Simulation summary

compound, space group, functional, result
Eu2Si, Pnma, r²SCAN, "absorptance averaged over the solar spectrum in the opaque limit 57 %; VLT (10 nm film) 28 %; bandwidth of hyperbolic dispersion 0.00 eV; mean ε2 over 800–2500 nm (interband only, no Drude term) 17"
weberite-type Ag2O7Te2, -, r²SCAN, "absorptance averaged over the solar spectrum in the opaque limit 84 %; VLT (10 nm film) 82 %; bandwidth of hyperbolic dispersion 0.00 eV; mean ε2 over 800–2500 nm (interband only, no Drude term) 3.5"
K2SSb2Sc2, #139, r2SCAN+rVV10, "absorptance averaged over the solar spectrum in the opaque limit 67 %; VLT (10 nm film) 43 %; bandwidth of hyperbolic dispersion 0.00 eV; mean ε2 over 800–2500 nm (interband only, no Drude term) 4.3"
Sm3TlC, Pm-3m, r²SCAN, "absorptance averaged over the solar spectrum in the opaque limit 52 %; VLT (10 nm film) 25 %; mean ε2 over 800–2500 nm (interband only, no Drude term) 20"
Ge3N2Th4, #12, r²SCAN, "absorptance averaged over the solar spectrum in the opaque limit 56 %; VLT (10 nm film) 34 %; bandwidth of hyperbolic dispersion 0.00 eV; mean ε2 over 800–2500 nm (interband only, no Drude term) 18"
Ti2SeS3, Pm, r2SCAN+rVV10, "absorptance averaged over the solar spectrum in the opaque limit 59 %; VLT (10 nm film) 41 %; bandwidth of hyperbolic dispersion 0.00 eV; mean ε2 over 800–2500 nm (interband only, no Drude term) 11"
AsCaGa, #63, r²SCAN, "absorptance averaged over the solar spectrum in the opaque limit 63 %; VLT (10 nm film) 38 %; bandwidth of hyperbolic dispersion 0.00 eV; mean ε2 over 800–2500 nm (interband only, no Drude term) 2.3"
Eu3InP3, #62, r2SCAN+rVV10, "absorptance averaged over the solar spectrum in the opaque limit 68 %; VLT (10 nm film) 53 %; bandwidth of hyperbolic dispersion 0.00 eV; mean ε2 over 800–2500 nm (interband only, no Drude term) 9.8"
As2LaY, #123, r2SCAN+rVV10, "absorptance averaged over the solar spectrum in the opaque limit 64 %; VLT (10 nm film) 44 %; bandwidth of hyperbolic dispersion 0.00 eV; mean ε2 over 800–2500 nm (interband only, no Drude term) 8.7"
BaNiP, Cmce, r²SCAN, "absorptance averaged over the solar spectrum in the opaque limit 55 %; VLT (10 nm film) 45 %; bandwidth of hyperbolic dispersion 0.00 eV; mean ε2 over 800–2500 nm (interband only, no Drude term) 23"
BrCa2NiO3, #129, r2SCAN+U+rVV10, "absorptance averaged over the solar spectrum in the opaque limit 81 %; VLT (10 nm film) 86 %; bandwidth of hyperbolic dispersion 0.00 eV; mean ε2 over 800–2500 nm (interband only, no Drude term) 5.9"
stannite Cu2HgS4Sn, -, r²SCAN, "absorptance averaged over the solar spectrum in the opaque limit 71 %; VLT (10 nm film) 59 %; bandwidth of hyperbolic dispersion 0.00 eV; mean ε2 over 800–2500 nm (interband only, no Drude term) 3.9"
Y3In3TiSe8, R-3m, r2SCAN+rVV10, "absorptance averaged over the solar spectrum in the opaque limit 70 %; VLT (10 nm film) 63 %; bandwidth of hyperbolic dispersion 0.00 eV; mean ε2 over 800–2500 nm (interband only, no Drude term) 5.0"
Pb2Se6Sn3, #12, r2SCAN+rVV10, "absorptance averaged over the solar spectrum in the opaque limit 57 %; VLT (10 nm film) 24 %; bandwidth of hyperbolic dispersion 0.00 eV; mean ε2 over 800–2500 nm (interband only, no Drude term) 9.1"
CGe2La2Sc2, #139, r²SCAN, "absorptance averaged over the solar spectrum in the opaque limit 55 %; VLT (10 nm film) 36 %; bandwidth of hyperbolic dispersion 0.00 eV; mean ε2 over 800–2500 nm (interband only, no Drude term) 19"
Sr2Ge, P63/mmc, r²SCAN, "absorptance averaged over the solar spectrum in the opaque limit 55 %; VLT (10 nm film) 24 %; bandwidth of hyperbolic dispersion 0.00 eV; mean ε2 over 800–2500 nm (interband only, no Drude term) 7.3"